one Cu solute atom at a substitutional site 5.2 Å under the FM Ni(100) surface was studied in BEEF-vdW on rescaled rev-vdW-DF2 geometries (remark: the same calculation in rev-vdW-DF2 missed its lab check on pure metals), where its Cu-on-Ni substitutional formation energy E_form with chemical potentials from the elemental solids (Ni ferromagnetic) equals 0.14 eV. Within B3LYP-D4/C-PCM, the intermediate in the aqueous cleavage of the Nb-O bond of NbO(OH)2-ONbO(OH)2 (a cluster model of Nb2O5) by HF (3 further explicit waters, etchant at 1 mol/L, a path on which the metal first binds the new group; at this point: with the bond whole and a new group other than water on the metal) is found to have a length of the Nb–O bond to the leaving group of 2.033 Å, a Nb–F distance to the incoming group of 1.954 Å and an angle between the newly formed bond and the leaving-group bond of 154 deg. (CH3)3CN/NbSi2(10-12) adlayer system with Si termination (2.05 nm² cell) was studied in rev-vdW-DF2 (remark: not checked against measurements; the surface itself rearranges; may be far too high, as forms that rebuild the surface were set aside), where its Ē_f per adsorbate (θ = 4.4 nm⁻², zero of energy: CH4(g), NH3(g), H2(g)) equals 2.61 eV and its Ē_f per adsorbate (θ = 4.9 nm⁻², zero of energy: CH4(g), NH3(g), H2(g)) equals 3.13 eV. Within transition-state theory on optB88-vdW//r²SCAN+rVV10, RuO4 adsorbed on a full inhibitor layer of CF3COOH (bound by CF3COOH + NH2* → C2O2F3* + NH3; 3.4 per nm²) on NH2/NH-terminated amorphous Si3N4 (4.3 NH2/nm², 4.3 NH/nm²) (1.16 nm² cell, gas at 10 Pa) (remark: not checked against measurements; one patch of a glass that a learned potential made; the slab has a lower form; with estimated vibrations) is found to have a log10 θeq of the intact molecule at 250 °C, neglecting reactions of -6.2.